Calculated properties

We ran r²SCAN+D3(BJ) on Ir substituting for Si (site 1 of 3) in Mg9Si5 (space group P63/m) (1 in 10) and found that its density of states within about 0.4 eV of the Fermi level is 0.255 states/eV per atom. When a neutral Ge-on-Co antisite (next to 11 Co and 1 Ge) in Co8Ge (space group I4/mmm) (27-atom cell) is calculated with r²SCAN+rVV10, the density of states within about 0.4 eV of the Fermi level is 0.830 states/eV per atom, the spin polarisation near the Fermi level is -61.70 %, the net spin moment of the cell is 39.69 μB and the largest spin moment on one atom is 1.875 μB. When a neutral interstitial N atom in monoclinic C5SiTa4Zr2 (space group Pm, no. 6) (24-atom host supercell) is calculated with AM05, the density of states within about 0.4 eV of the Fermi level is 0.323 states/eV per atom. We ran PBEsol on substitutional Ni on the Cu site in hexagonal Ag3Cu (space group P-6m2, no. 187) (substituted fraction x = 1/9) and found that its density of states within about 0.4 eV of the Fermi level is 0.313 states/eV per atom. When hexagonal Ir3Ti (space group P63/mmc, no. 194) is calculated with HSE06, the density of states within about 0.4 eV of the Fermi level is 0.531 states/eV per atom. When Si substituting for Fe (next to 8 Fe) in D03 Fe3Ga (space group Fm-3m) (8.33% Si) is calculated with AM05, the density of states within about 0.4 eV of the Fermi level is 1.073 states/eV per atom, the spin polarisation near the Fermi level is -20.34 %, the net spin moment of the cell is 18.49 μB and the largest spin moment on one atom is 2.485 μB. When tetragonal Fe3PdTi4 (space group P4/mmm, no. 123) is calculated with LDA, the density of states within about 0.4 eV of the Fermi level is 1.018 states/eV per atom, the spin polarisation near the Fermi level is 10.39 % and the largest spin moment on one atom is 0.459 μB. When a neutral interstitial Ne atom in hcp Ba (36-atom host supercell) is calculated with PBEsol, the density of states within about 0.4 eV of the Fermi level is 1.653 states/eV per atom. When a neutral Ni-on-Co antisite in MoCoNi2Si5 (space group I-4m2) (45-atom cell) is calculated with PBEsol, the density of states within about 0.4 eV of the Fermi level is 0.458 states/eV per atom. When NTi2Zn MAX phase is calculated with BEEF-vdW, the density of states within about 0.4 eV of the Fermi level is 0.566 states/eV per atom. When a neutral N interstitial in ZrFe10Si2 (space group C2/m) (26-atom cell) is calculated with HSEsol, the density of states within about 0.4 eV of the Fermi level is 0.366 states/eV per atom, the spin polarisation near the Fermi level is -21.48 %, the net spin moment of the cell is 52.79 μB and the largest spin moment on one atom is 3.087 μB. We ran r2SCAN on a neutral missing Zn atom (next to 12 Ni and 4 Zn) in trigonal Ni8Zn3Zr (space group P3m1, no. 156) (36-atom host supercell) and found that its density of states within about 0.4 eV of the Fermi level is 1.024 states/eV per atom.